Simulation summary

tetragonal ZnCdO2 (space group P4/mmm) by r2SCAN → energy of mixing from ZnO and CdO in the Fm-3m structure 116.6 meV/atom, density of states within about 0.4 eV of the Fermi level 0.105 states/eV per atom